hexagonal TaN (No. 187), Ag-on-Ta substitution; PBEsol on r2SCAN geometries (remark: not checked against measurements); solution energy of Ag relative to bulk Ag and bulk Ta 5.06 eV
interstitial La in fluorinated silica glass (SiOF) containing 7% F, q = +2, EF = Eg/2 above the VBM, average of the lowest-energy sites of all cells; HSE06 on r2SCAN geometries (remark: not checked against measurements; the glass is a bond-switching model); dissolution energy with respect to a free La atom -4.60 eV